| Crystal | Functional | Remark | ρ [g/cm^3] | Elastic modulus [GPa] | Average bond length d_avg [Å] | Energy of formation ΔEf [eV atom⁻¹] |
|---|---|---|---|---|---|---|
| glassy Se-Sb-Te (25 at.% Sb and 19 at.% Te, balance Se) | r2SCAN+rVV10 | a learned potential made the glass | 5.260 | 20.0 | 2.643 | -0.0744 |